Within ωB97M-V/SMD//B3LYP-D4, the aqueous cleavage of the Si-H bond of Si(SiH3)(PH2)(OH)-H (a cluster model of silicon with phosphorus) by F⁻ (3 further explicit waters, etchant at 1 mol/L, an alternative to the lowest path found, associative path) (remark: this method missed its lab check) is found to have a Gibbs energy barrier at 25 °C (largest rise from the reactants or any minimum reached first) of 88.1 kJ/mol.
Within LC-ωPBE-D3(BJ)/SMD//B3LYP-D4, the aqueous cleavage of the Ge-Ge bond of GeH(SiH3)2-GeH3 (a cluster model of SiGe) by HF (3 further explicit waters, etchant at 1 mol/L, direct path with no adduct) (remark: this method missed its lab check; ωB97M-V's barriers for Ge and SiGe are far above those from measured etch rates) is found to have a Gibbs energy barrier at 25 °C (largest rise from the reactants or any minimum reached first) of 181.6 kJ/mol and a log10 of the Eyring rate per bond in s⁻¹ (25 °C, 1 mol/L of etchant) of -19.0.
aqueous Si-O scission with HCl as the etching species (Si(OSiH<sub>3</sub>)(OH)<sub>2</sub>-OSiH<sub>3</sub> cluster for SiO<sub>2</sub>) (3 further explicit waters, etchant at 1 mol/L, its parts already together, associative path) was studied in r²SCAN-D4/SMD//B3LYP-D4 (remark: this method missed its lab check), where its Gibbs energy barrier at 25 °C (largest rise from the reactants or any minimum reached first) equals 94.5 kJ/mol and its log10 of the Eyring rate per bond in s⁻¹ (25 °C, 1 mol/L of preassociated etchant) equals -3.8.
the reaction in water of the HF<sub>2</sub>⁻ anion with the silicon nitride model compound Si(NH<sub>2</sub>)F<sub>2</sub>-N(SiH<sub>3</sub>)<sub>2</sub> to break the Si–N bond (3 further explicit waters, etchant at 1 mol/L, associative path) was studied in LC-ωPBE-D3(BJ)/SMD//B3LYP-D4 (remark: this method missed its lab check; probably overstates the barrier, as another protonated group would leave first; ωB97M-V's Si-N barriers are far below those from measured etch rates), where its Gibbs energy barrier at 25 °C (largest rise from the reactants or any minimum reached first, even off the path) equals 65.5 kJ/mol and its log10 of the Eyring rate per bond in s⁻¹ (25 °C, 1 mol/L of etchant) equals 1.3.
the breaking of the Si-O bond of SiF<sub>2</sub>-O by HF under aqueous conditions in strained SiO<sub>2</sub> modeled as the cyclic cluster SiF<sub>2</sub>O(SiH<sub>2</sub>O)<sub>2</sub> (3 further explicit waters, etchant at 1 mol/L, associative path) was studied in r²SCAN-D4/SMD//B3LYP-D4 (remark: this method missed its lab check), where its Gibbs energy barrier at 25 °C (largest rise from the reactants or any minimum reached first) equals 36.2 kJ/mol and its log10 of the Eyring rate per bond in s⁻¹ (25 °C, 1 mol/L of etchant) equals 6.5.
Within DLPNO-CCSD(T)/CBS//B3LYP-D4 plus ωB97M-V/SMD solvation, the aqueous cleavage of the Si-O bond of Si(OH)3-OH by two HF (3 further explicit waters, etchant at 1 mol/L, its parts already together, associative path) (remark: this method missed its lab check) is found to have a Gibbs energy barrier at 25 °C (largest rise from the reactants or any minimum reached first) of 64.9 kJ/mol and a log10 of the Eyring rate per bond in s⁻¹ (25 °C, 1 mol/L of preassociated etchant) of 1.4.
the aqueous cleavage of the Si-O bond of Si(OSiH3)2(CH3)-OSiH3 (a cluster model of a low-k organosilicate) by acetic acid (3 further explicit waters, etchant at 1 mol/L, an alternative to the lowest path found, associative path) was studied in LC-ωPBE-D3(BJ)/SMD//B3LYP-D4 (remark: this method missed its lab check), where its Gibbs energy barrier at 25 °C (largest rise from the reactants or any minimum reached first) equals 102.6 kJ/mol.
Within r²SCAN-D4/SMD//B3LYP-D4, Si–N bond cleavage by OH⁻ at Si(NH<sub>2</sub>)<sub>2</sub>-NH in the Si(NH<sub>2</sub>)<sub>2</sub>NH(SiH<sub>2</sub>NH)<sub>2</sub> ring (silicon nitride cluster model) in aqueous solution (3 further explicit waters, etchant at 1 mol/L, associative path) (remark: this method missed its lab check; ωB97M-V's Si-N barriers are far below those from measured etch rates) is found to have a Gibbs energy barrier at 25 °C (largest rise from the reactants or any minimum reached first) of 57.7 kJ/mol and a log10 of the Eyring rate per bond in s⁻¹ (25 °C, 1 mol/L of etchant) of 2.7.
Within LC-ωPBE-D3(BJ)/SMD//B3LYP-D4, aqueous Si-O scission with HF as the etching species (Si(OSiH<sub>3</sub>)F<sub>2</sub>-OSiH<sub>3</sub> cluster for SiO<sub>2</sub>) (1 further explicit water, etchant at 1 mol/L, associative path) (remark: this method missed its lab check) is found to have a Gibbs energy barrier at 25 °C (largest rise from the reactants or any minimum reached first) of 53.6 kJ/mol and a log10 of the Eyring rate per bond in s⁻¹ (25 °C, 1 mol/L of etchant) of 3.4.
Within LC-ωPBE-D3(BJ)/SMD//B3LYP-D4, aqueous-phase scission by HCl of the Al–O linkage in the [Al(OH)<sub>3</sub>–OSi(OH)<sub>3</sub>]⁻ cluster representing a silicate of aluminum (3 further explicit waters, etchant at 1 mol/L, its parts already together, a path on which the metal first binds the new group) (remark: this method missed its lab check; the metal has fewer neighbors than in many solids, so may react far more easily than its film; the metal may hold too few waters; ωB97M-V's barriers on metals are below measured ones; forms with a further bridge, which can be much lower, were left out) is found to have a Gibbs energy barrier at 25 °C (largest rise from the reactants or any minimum reached first) of 50.4 kJ/mol and a log10 of the Eyring rate per bond in s⁻¹ (25 °C, 1 mol/L of preassociated etchant) of 4.0.
Si–O scission in Si(OCH<sub>3</sub>)<sub>2</sub>(CH<sub>2</sub>CH<sub>2</sub>CH<sub>3</sub>)-OCH<sub>3</sub> by OH⁻(aq) (3 further explicit waters, etchant at 1 mol/L, associative path) was studied in PBE0-D3(BJ)/SMD//B3LYP-D4 (remark: this method missed its lab check), where its Gibbs energy barrier at 25 °C (largest rise from the reactants or any minimum reached first) equals 86.7 kJ/mol and its log10 of the Eyring rate per bond in s⁻¹ (25 °C, 1 mol/L of etchant) equals -2.4.
Within PBE0-D3(BJ)/SMD//B3LYP-D4, the wet-chemical oxidation of the germanium–silicon bond in Ge(SiH<sub>3</sub>)F<sub>2</sub>–SiH<sub>3</sub> (SiGe cluster model) by aqueous peracetic acid (3 further explicit waters, etchant at 1 mol/L, multistep oxidation) (remark: this method missed its lab check; ωB97M-V's barriers for Ge and SiGe are far above those from measured etch rates) is found to have a Gibbs energy barrier at 25 °C (largest rise from the reactants or any minimum reached first) of 66.7 kJ/mol and a log10 of the Eyring rate per bond in s⁻¹ (25 °C, 1 mol/L of etchant) of 1.1.
Within ωB97M-V/SMD//B3LYP-D4, the aqueous cleavage of the Ga-O bond of GaF2(H2O)-OGa(OH)2(H2O) (a cluster model of Ga2O3) by HCl (3 further explicit waters, etchant at 1 mol/L, its parts already together, a path on which the metal first binds the new group) (remark: this method missed its lab check; the metal has fewer neighbors than in many solids, so may react far more easily than its film; the metal may hold too few waters; ωB97M-V's barriers on metals are below measured ones; forms with a further bridge, which can be much lower, were left out) is found to have a Gibbs energy barrier at 25 °C (largest rise from the reactants or any minimum reached first) of 42.0 kJ/mol and a log10 of the Eyring rate per bond in s⁻¹ (25 °C, 1 mol/L of preassociated etchant) of 5.4.
Within r²SCAN-D4/SMD//B3LYP-D4, the aqueous cleavage of the Si-O bond of SiH3-OSiH3 (a cluster model of hydrogen silsesquioxane) by water (helped by H3PO4) (3 further explicit waters, etchant at 1 mol/L, direct path with no adduct) (remark: this method missed its lab check) is found to have a Gibbs energy barrier at 25 °C (largest rise from the reactants or any minimum reached first) of 69.9 kJ/mol and a log10 of the Eyring rate per bond in s⁻¹ (25 °C, 1 mol/L of etchant) of 0.6.
Within r²SCAN-D4/SMD//B3LYP-D4, the reaction of Si(OH)<sub>3</sub>-OH with HF in water that breaks the Si-O bond (3 further explicit waters, etchant at 1 mol/L, an alternative to the lowest path found, associative path) (remark: this method missed its lab check) is found to have a Gibbs energy barrier at 25 °C (largest rise from the reactants or any minimum reached first) of 59.6 kJ/mol.
Within PBE0-D3(BJ)/SMD//B3LYP-D4, aqueous Si-H bond oxidation with AcOOH as the oxidant in the Si(GeH<sub>3</sub>)(SiH<sub>3</sub>)(OH)-H cluster used to model SiGe (3 further explicit waters, etchant at 1 mol/L, multistep oxidation) (remark: this method missed its lab check) is found to have a Gibbs energy barrier at 25 °C (largest rise from the reactants or any minimum reached first) of 86.1 kJ/mol and a log10 of the Eyring rate per bond in s⁻¹ (25 °C, 1 mol/L of etchant) of -2.3.